DFT results

- amorphous Al2O3 with 7.2 OH per nm², reaction CF3C2H4SH → C3H4F3S* + H* (by S-H scission), 1.11 nm² cell: ωB97M-V//r²SCAN+rVV10 (remark: not checked against measurements; one patch of a glass that a learned potential made; the slab has a lower form) energy of the adsorbed products relative to the separated reactants -0.64 eV
- t-ZrO2:Mg (P42/nmc) with 3.12% Mg on the cation sublattice and 1.56% charge-compensating V_O on the O sublattice, clamped to the polar phase's (111) plane at +1% biaxial strain, in its own lowest orientation, one quasi-random Zr31MgO63 cell: r²SCAN (remark: not checked against measurements) one third of the trace of the optical dielectric tensor 4.97
- monoclinic P21/c HfO2 doped with 6.25% Si on the cation sites, clamped to the polar phase's (111) plane at -1% biaxial strain, in its own lowest orientation, one quasi-random Hf30Si2O64 cell: HSE06 on r²SCAN+rVV10 geometries (remark: not checked against measurements; the monoclinic phase is strongly distorted) E_HOMO − E_HOMO(polar Pca2_1 film), anion-aligned -0.10 eV, E_CBM − E_CBM(polar Pca21 film), aligned at the anions 0.02 eV
- TMA on the clean Ag(111) surface, coverage 0.87 per nm², intact: r²SCAN+rVV10 net Bader charge of the adsorbate -0.02 e, work function shift upon adsorption -0.08 eV
- bare a-InGaZnO4, Cl atom (bonded to 2 Zn of the surface) of reacted Cl2 (split into Cl (on Zn) and Cl (on O and Zn)), coverage 0.86 per nm²: HSE06 ΔSCF on r²SCAN+rVV10 geometries (remark: its lab check passed, but had no case like this; one small patch, and a learned potential made the glass; other products may be lower) chlorine 2p3/2 ionisation energy referred to the adsorbate-free surface's vacuum level after calibration against a single measured line 205.03 eV
- a-InGaZnO (In:Ga:Zn = 2:1:1), Ga atom (bonded to 4 O; 3.88 Å from the defect) at an O vacancy (charge +2; the missing O was bonded to 2 In and 1 Ga; nearest metals In at 2.2 Å, Ga at 2.9 Å, Zn at 3.2 Å, In at 3.4 Å and Ga at 3.8 Å): r²SCAN (remark: such values missed their lab check; a learned potential made the glass) nuclear quadrupole coupling constant C_Q of ⁷¹Ga 25.1 MHz, electric field gradient asymmetry parameter 0.89
- AbA-BaB-AbA polytype of 3-layer MoS2, sites lettered from the bottom, anions in capitals: optB86b-vdW (remark: not checked against measurements) valence band edge Ev relative to the vacuum above the top surface -5.587 eV, CBM vs. vacuum (top surface) -4.492 eV
- InP(100)-(2×2), ending in P dimers with one H each, band of the bend of PH bonded to two In and P (the lower in wavenumber of 2 such; 4 modes per cell), 1.4 nm² cell: r²SCAN+rVV10 (remark: not checked against measurements) out-of-plane IR intensity per cell 0.0 km/mol
- parallel bilayer of SnSe2 on ZrSe2 in AbC CaB stacking, sites lettered from the bottom, anions in capitals, strained to a common lattice: r²SCAN+rVV10 (remark: not checked against measurements) interlayer sliding energy measured from the AbC AbC registry 83.27 meV per unit cell, vertical distance between the nearest atomic planes of adjacent layers 3.756 angstrom, change in electrostatic potential from the bottom vacuum to the top vacuum 108.9 mV
- isolated neutral V–Pb diatomic system, lowest electronic state found, classical scattering by the repulsive part of the potential, by centre-of-mass energy: scalar-relativistic PBE0 (remark: not checked against measurements) momentum-transfer cross section at 100 eV 4.92 Å², momentum-transfer cross section at 300 eV 3.02 Å², momentum-transfer cross section at 1000 eV 1.64 Å², momentum-transfer cross section at 3000 eV 0.882 Å²
- (2×2) phase of fcc-site O on Ir(111) at 1/4 ML coverage, Cl atom (in CH3Cl2Si; bonded to Si) of reacted SiMeCl3 (split into CH3Cl2Si (on Ir and O) and Cl (on Ir)), coverage 0.98 per nm²: RPBE ΔSCF on r²SCAN+rVV10 geometries (remark: its lab check passed, but had no case like this; other products may be lower) Cl 2p3/2 XPS peak position on a Fermi-referenced binding-energy scale calibrated with one measured line 199.40 eV
- gaseous GeCl2(OtBu), name: (tert-butoxo)dichlorogermanium: binary-encounter-Bethe (BEB) theory on Hartree-Fock orbitals with an ωB97M-V threshold (remark: not checked against measurements) maximum total electron-impact ionization cross section 20.2 Å², electron kinetic energy at the ionisation cross-section peak (E_peak) 76 eV
- dimerized Si(100)-(2×1) with one terminal Si-F bond per dimer atom, etch step (*Si)CF3 + HF(g) → *SiF + CHF3(g) (HF breaking the last C-Si back bond; once the site has reacted with 2 F2; C in place of the reacting Si atom), 1.18 nm² cell: r²SCAN+rVV10 (remark: may include the relief of strain in an etched pit) final-state length of the newly formed Si–F bond 1.61 angstrom
- HfZrO4 [Pc], Sc on Hf's site next to interstitial H, polar orthorhombic phase, Hf and Zr in alternate (001) planes, charge -2, C1 symmetry, atom: the defect's H, with 1 Zr, 1 Hf and 5 O as neighbours: r²SCAN single-atom spring constant k_max along the stiffest direction with all other atoms clamped 8.69 eV/Å², on-site force constant along the intermediate principal axis (all other atoms fixed) 6.37 eV/Å², minimum principal value of the onsite force-constant tensor Φii (all other atoms clamped) 4.06 eV/Å², harmonic zero-point energy difference (H minus D) 70 meV
- adlayer of acac on Si-terminated NiSi2(111), 1.54 nm² cell, acac: acetylacetonate: rev-vdW-DF2 (remark: lies above a mixture of thinner and denser layers in rev-vdW-DF2) Φ(θ = 3.3 nm⁻²) 3.37 eV, adsorbate Bader charge, averaged over the adlayer, at 3.3 adsorbates/nm² -1.23 e
- SiCl3OH(ads) → SiCl3(ads) + OH(ads) on Mo3Si(110) with Si termination: harmonic transition-state theory on optB88-vdW//rev-vdW-DF2 (remark: the same calculation in rev-vdW-DF2 missed its lab check on barriers; the barrier may be too low, as DFT didn't follow the whole path; DFT didn't follow the whole path) log10 of the rate constant of the forward reaction in s⁻¹ at 200 °C 8.8, log10 of the rate constant of the forward reaction in s⁻¹ at 300 °C 9.3, log10 of the rate constant of the forward reaction in s⁻¹ at 400 °C 9.7, lg(k_rev/s⁻¹) at 300 °C, site-normalised, unit coverages 3.6, log10 of the reactive sticking coefficient at 300 °C -2.2
- amorphous In-Zn oxide (In:Zn = 1:3), O atom (bonded to 1 In and 3 Zn; 3.30 Å from the defect) at an O vacancy (charge +2; the missing O was bonded to 3 In and 1 Zn; nearest metals Zn at 1.7 Å, In at 2.6 Å, In at 2.7 Å, In at 2.8 Å and Zn at 3.2 Å): r²SCAN (remark: such values missed their lab check; a learned potential made the glass; includes a lasting rearrangement of the glass) nuclear quadrupole coupling constant C_Q of ¹⁷O -2.18 MHz, electric field gradient asymmetry parameter 0.79
- amorphous In-Ga-Zn oxide (In:Ga:Zn = 1:3:6), O atom (bonded to 1 In, 1 Ga and 2 Zn at 1.85 to 2.35 Å), defect-free, quenched sample 1: r²SCAN with semicore states (remark: such values missed their lab check; a learned potential made the glass) nuclear quadrupole coupling constant C_Q of ¹⁷O -2.78 MHz
- the reaction dmap* → CH3CHCH2N(CH3)CH3* + O* on Al-terminated θ-CuAl2(001), dmap: 1-dimethylamino-2-propoxide: RPBE//rev-vdW-DF2 (remark: a structure isn't fully relaxed) activation barrier relative to the adsorbed reactant 1.02 eV
- rupture of the Zr–N linkage of ZrF3-NHZr(OH)3, a molecular model of the oxidised zirconium nitride surface, by the F⁻ anion in aqueous medium, 3 further explicit waters, etchant at 1 mol/L, a path on which the metal first binds the new group: LC-ωPBE-D3(BJ)/SMD//B3LYP-D4 (remark: this method missed its lab check; the metal has fewer neighbors than in many solids, so may react far more easily than its film; the metal may hold too few waters; ωB97M-V's barriers on metals are below measured ones; forms with a further bridge, which can be much lower, were left out) ΔG‡ at 25 °C (maximum rise in G from the reactants or any prior minimum) 88.3 kJ/mol, log10 of the pseudo-first-order Eyring rate constant per bond in s⁻¹ at 25 °C and 1 mol/L etchant -2.7
- bare W(110) slab, reaction C6H13S* + H2O → HexSH + OH* at a full inhibitor layer of hexanethiol (bound by HexSH → C6H13S* + ½ H2; 6.1 per nm²), 1.48 nm² cell, gas at 10 Pa: transition-state theory on rev-vdW-DF2//r²SCAN+rVV10 (remark: r2SCAN+rVV10 missed its lab check on layers' densities and losses; a higher saddle may lie on the way; an unconfirmed saddle; includes a rearrangement of the surface; the reference surface relaxed to a lower form; the saddle may be that of another motion; with estimated vibrations) kB T² d ln k/dT for the reaction from the adsorbed state at 250 °C 0.91 eV, log10(k/s⁻¹) from the adsorbed state at 250 °C 6.1
- gaseous InMe(NH2), name: amido(methyl)indium: ωB97X-D3(BJ) In Hirshfeld charge 0.42 e, Hirshfeld charge of the methyl ligand -0.17 e, Hirshfeld group charge q(NH2) of the amido ligand -0.25 e, spin population (Hirshfeld) of the indium atom 0.72, Hirshfeld spin population on the methyl ligand 0.20, amido ligand spin population (Hirshfeld) 0.08
- anatase TiO2 with 2 Sc for Ti and 1 O vacancy in 24 formula units, lowest arrangement found, stress-free, space group Pmm2, the ideal anatase cell's axes a ≤ b: PBEsol on r²SCAN+rVV10 geometries (remark: this method missed its lab check) ion-clamped dielectric constant in the a direction 6.52, high-frequency dielectric constant along b 6.28, c-axis electronic dielectric constant 5.94
- Cp(ads) → cyclo[CCHCHCHCH](ads) + H(ads) on the Al-terminated (110) surface of Al3Ti: optB88-vdW//rev-vdW-DF2 (remark: not checked against measurements) reaction energy for separately adsorbed reactants and products 0.48 eV